Simulation summary

otherwise H-covered Si(001)-2×1 under +1.5% in-plane strain, reaction Cl* + H* → HCl(g) (recombinative desorption; both atoms leave one Si atom) with both atoms from the first of two neighbouring top atoms that aren't dimerised (SiH-Cl and SiH-H), cell cross-section 2.44 nm² parallel to the surface; r2SCAN+rVV10; R(H-Cl) in the transition-state geometry, new bond: 1.45 Å; R(Si-H) in the transition-state geometry, bond broken: 1.80 Å; R(Si-Cl) in the transition-state geometry, bond broken: 2.90 Å; lower bound on the imaginary frequency of the transition state: 132 cm^-1